Simulation summary

When Ba2OSe (space group Cmc21) is calculated with r2SCAN+rVV10, the C11 is 61.5 GPa, the C12 is 33.0 GPa, the C13 is 26.8 GPa, the C22 is 69.2 GPa, the C23 is 38.2 GPa and the C33 is 44.1 GPa.
We ran r2SCAN+U on LiCr2VO6 (space group R3) and found that its hole eff. mass (ab plane) is 5.1 m_0 and its m*h,∥c is 2.4 m_0.
We ran HSE06 on Cs2NaTl3Br6 (space group C2/m) and found that its computed band-gap energy is 3.90 eV.
We ran r2SCAN on Ca3Ce2ZrN6 (space group C2/m) and found that its n-type DOS effective mass is 9.0 m_0, its Nc at 300 K is 6.7e+20 per cm³, its energy offset of the second conduction band from the first is 0.00 eV, its valence-band hole effective mass is 1.4 m_0, its density of states effective mass of holes is 3.5 m_0 and its hole effective density of states (Nv) at 300 K is 1.7e+20 per cm³.
When TiCr2B2 (space group I4/mmm) is calculated with r2SCAN, the avg. Bader charge (Ti) is 1.55 e, the avg. Bader charge (Cr) is 0.41 e and the avg. Bader charge (B) is -1.18 e.
When C16H12Cl2CoN8 (space group P-1) is calculated with r2SCAN+rVV10, the ∂Eg/∂p is -23.9 meV/GPa, the computed volume deformation potential of the band gap aV is 0.44 eV, the computed aV (lowest direct gap) is 0.30 eV, the d ln M/d ln V is 0.00 and the K is 18.3 GPa.
We ran HSE06 on Cu2CdI4 (space group P-42m) and found that its computed smallest direct band-gap energy Eg,dir is 2.43 eV, its computed Eg^SOC is 2.20 eV and its computed direct band gap with SOC is 2.20 eV.
When Ru3ZnAl4 (space group P4/mmm) is calculated with r2SCAN, the shear modulus is 105 GPa, the modulus of elasticity is 264 GPa, the Poisson ratio is 0.26, the calculated density is 7.32 g/cm³, the K is 184 GPa and the A^U is 0.17.
We ran r2SCAN with spin–orbit coupling on BaSnSi2O6 (space group Cmcm) and found that its magnitude of the valence-band spin splitting is 0.00 meV, its spin-splitting coefficient αVB is 0.00 eV Å, its conduction band spin-splitting energy is 0.00 meV and its conduction-band spin-splitting coefficient α is 0.00 eV Å.
We ran r2SCAN on Sc4Bi2N (space group I4/mmm) and found that its perceptual lightness L* is 62, its a* (CIELAB colour) is 2, its CIE 1976 b* coordinate is -6 and its C* is 6.
When NiIr5 (space group Pmmn) is calculated with r2SCAN, the DOS at EF is 1.17 per eV per atom.
We ran HSE06 on InWO4 (space group Cmmm) and found that its highest W on-site moment magnitude within atom-centered spheres is 0.44 μB.
We ran r2SCAN on CoRh2Pt6 (space group Fmmm) and found that its plasma energy ħω_p is 6.12 eV, its Fermi velocity vF (rms) is 4.51 ×10⁵ m/s, its ρ0λ product is 6.87 ×10⁻¹⁶ Ω m², its ħω_p,min is 5.78 eV, its maximum plasma energy ħω_p is 6.34 eV and its ρλ product along the best axis is 6.51 ×10⁻¹⁶ Ω m².
We ran r2SCAN on CdP4 (space group P21/c) and found that its ∂Eg/∂p is -65.0 meV/GPa, its computed volume deformation potential of the band gap aV is 4.16 eV, its computed aV (lowest direct gap) is 4.19 eV and its K is 64.0 GPa.
We ran r2SCAN on HoPdGa (space group Pnma) and found that its C11 is 132 GPa, its C12 is 70.7 GPa, its C13 is 86.2 GPa, its C22 is 179 GPa, its C23 is 97.2 GPa and its C33 is 160 GPa.
We ran r2SCAN on Zr2Pd3Ga4 (space group Cmce) and found that its computed band-gap energy is 0.00 eV.
We ran r2SCAN on Ba2Ag5Al4Ge (space group Amm2) and found that its plasma energy ħω_p is 2.83 eV, its Fermi velocity vF (rms) is 4.93 ×10⁵ m/s, its ρ0λ product is 32.5 ×10⁻¹⁶ Ω m², its ħω_p,min is 2.37 eV, its maximum plasma energy ħω_p is 3.31 eV and its ρλ product along the best axis is 24.8 ×10⁻¹⁶ Ω m².
We ran r2SCAN+rVV10 on Rb2CuMnS4 (space group Fddd) and found that its opposite-spin valence band edge below the VBM is 0.19 eV and its opposite-spin conduction band edge above the CBM is 1.02 eV.
We ran r2SCAN+rVV10 shifted to the HSE06 gap on C3H5NO2SZn (space group P212121) and found that its refractive index extrapolated to infinite wavelength is 1.81, its high-frequency relative permittivity is 3.28, its n(589 nm) is 1.84, its long-wavelength refractive-index anisotropy is 0.053, its Δn at 589 nm is 0.056 and its Abbe number is 43.
When SrCaGa2Sn2 (space group P63/mmc) is calculated with r2SCAN, the shortest Ga–Sn distance is 2.76 Å, the shortest Ca–Ga distance is 2.99 Å and the shortest Sr–Sn distance is 3.42 Å.
We ran r2SCAN+rVV10 on the 121Sb Mössbauer spectrum of ZnGaSb2 (space group I-42d) and found that its Sb Mössbauer isomer shift with respect to InSb is 0.10 mm/s, its electric quadrupole interaction parameter eQV_zz for antimony is -2.53 mm/s, its principal component of the electric field gradient at the antimony site is 5.77 ×10²¹ V/m² and its Sb-site field-gradient asymmetry parameter is 0.78.
We ran r2SCAN on RbAmO2 (space group R-3m) and found that its size of the O NMR quadrupolar coupling CQ is 0.743 MHz and its frequency of the uppermost O NQR line is 0.223 MHz.
When Y2TiPt4Si3 (space group P-4m2) is calculated with r2SCAN, the computed band-gap energy is 0.00 eV.
When CaNiGe (space group I41md) is calculated with r2SCAN, the perceptual lightness L* is 79, the a* (CIELAB colour) is -3, the CIE 1976 b* coordinate is 3 and the C* is 4.